Calculated properties

Q: What does DFT (r2SCAN) give for SrMg2F6 in No. 162 (for T = 600 K)?
A: The lattice thermal conductivity along the a axis within a single 100 nm grain is 2.7 W/m-K, the b-axis lattice thermal conductivity of a single 100 nm grain is 2.7 W/m-K and the lattice thermal conductivity along the c axis within a single 100 nm grain is 1.9 W/m-K.

Q: What does DFT (r2SCAN) give for Mg5ZnO6 in No. 12 (for T = 300 K)?
A: The lattice thermal conductivity along the a axis within a single 100 nm grain is 11 W/m-K, the b-axis lattice thermal conductivity of a single 100 nm grain is 9.3 W/m-K and the lattice thermal conductivity along the c axis within a single 100 nm grain is 10 W/m-K.

Task: estimate the DFT (r2SCAN) result for RuAsTe in No. 14 (for T = 300 K).
Answer: lattice thermal conductivity along the a axis within a single 100 nm grain 11 W/m-K, b-axis lattice thermal conductivity of a single 100 nm grain 12 W/m-K and lattice thermal conductivity along the c axis within a single 100 nm grain 12 W/m-K

Q: What does r2SCAN+U give for ZnMnWO6 in No. 102 (for T = 300 K)?
A: The lattice thermal conductivity along the a axis within a single 100 nm grain is 5.1 W/m-K, the b-axis lattice thermal conductivity of a single 100 nm grain is 5.1 W/m-K and the lattice thermal conductivity along the c axis within a single 100 nm grain is 3.7 W/m-K.

Q: What does DFT (r2SCAN) give for CuMg(SeO4)2 in No. 14 (for T = 300 K)?
A: The lattice thermal conductivity along the a axis within a single 100 nm grain is 3.0 W/m-K, the b-axis lattice thermal conductivity of a single 100 nm grain is 3.1 W/m-K and the lattice thermal conductivity along the c axis within a single 100 nm grain is 3.6 W/m-K.

Task: estimate the r2SCAN+U result for Li2Ni3AsO8 in R-3 (at 600 K).
Answer: lattice thermal conductivity along the a axis within a single 100 nm grain 6.1 W/m-K, b-axis lattice thermal conductivity of a single 100 nm grain 6.1 W/m-K and lattice thermal conductivity along the c axis within a single 100 nm grain 8.0 W/m-K

Q: What does DFT (r2SCAN) give for Zr3Pd4Bi4 in No. 121 (for T = 300 K)?
A: The lattice thermal conductivity along the a axis within a single 100 nm grain is 2.8 W/m-K, the b-axis lattice thermal conductivity of a single 100 nm grain is 2.8 W/m-K and the lattice thermal conductivity along the c axis within a single 100 nm grain is 2.5 W/m-K.

Q: What does DFT (r2SCAN) give for Pb2UTeO8 in P21/c (at 600 K)?
A: The lattice thermal conductivity along the a axis within a single 100 nm grain is 1.2 W/m-K, the b-axis lattice thermal conductivity of a single 100 nm grain is 1.2 W/m-K and the lattice thermal conductivity along the c axis within a single 100 nm grain is 1.2 W/m-K.

Task: estimate the DFT (r2SCAN) result for CdBeSe2 in No. 8 (for T = 300 K).
Answer: lattice thermal conductivity along the a axis within a single 100 nm grain 2.1 W/m-K, b-axis lattice thermal conductivity of a single 100 nm grain 4.6 W/m-K and lattice thermal conductivity along the c axis within a single 100 nm grain 3.1 W/m-K

Q: What does DFT (r2SCAN) give for AgNb3O8 in No. 72 (for T = 300 K)?
A: The lattice thermal conductivity along the a axis within a single 100 nm grain is 2.2 W/m-K, the b-axis lattice thermal conductivity of a single 100 nm grain is 2.0 W/m-K and the lattice thermal conductivity along the c axis within a single 100 nm grain is 1.9 W/m-K.

Q: What does DFT (r2SCAN) give for MgPtTeO6 in No. 163 (for T = 300 K)?
A: The lattice thermal conductivity along the a axis within a single 100 nm grain is 13 W/m-K, the b-axis lattice thermal conductivity of a single 100 nm grain is 13 W/m-K and the lattice thermal conductivity along the c axis within a single 100 nm grain is 4.0 W/m-K.

Q: What does DFT (r2SCAN) give for CaV2O6 in C2/m (at 300 K)?
A: The lattice thermal conductivity along the a axis within a single 100 nm grain is 1.8 W/m-K, the b-axis lattice thermal conductivity of a single 100 nm grain is 6.0 W/m-K and the lattice thermal conductivity along the c axis within a single 100 nm grain is 2.7 W/m-K.